## BaSrHf3Se8 (space group Cm)
MACE-MPA-0 (machine-learned potential) results
formation enthalpy: -1.53 eV/atom